Computed values

* HP2-silicon(IV) sulfide in No. 14, Re substituting for Si (site 3 of 3), 1 in 12: PBEsol calculated energy gap between occupied and unoccupied states 0.333 eV
* SiC₂N₄ in No. 224, Au substituting for Si, 1 in 8: PBEsol substitution energy E_sub 9.95 eV
* Ca₃Ag₂AuPSb₂ in No. 38: r²SCAN ΔHf -0.80 eV atom⁻¹
* Li₂NbO₃ in No. 12, Zn substituting for Li (site 3 of 3), 1 in 12: r²SCAN calculated widest DOS gap near the Fermi level EF 2.144 eV, calculated energy gap between occupied and unoccupied states 0.202 eV
* BaSrPtO₃ in No. 12, (100) surface, 12.9 Å film: AM05 E_vac − E_CBM 1.31 eV
* Y2Ni2Al3Ga in Cm: PBEsol bulk modulus 99 GPa
* AuSb in No. 62, (001) surface, 11.2 Å film: r²SCAN (remark: doubtful) surface energy 0.44 J m-2
* Al2AsSb in R-3m, Sn substituting for Sb, 1 in 13: HSE06 substitution energy E_sub 0.29 eV